First-principles data

With DFT (PBEsol), we obtain for trigonal Sr$_5$Nb$_3$VO$_{15}$ [P3m1] an orientationally averaged effective hole mass (harmonic average) of 1.356 m0.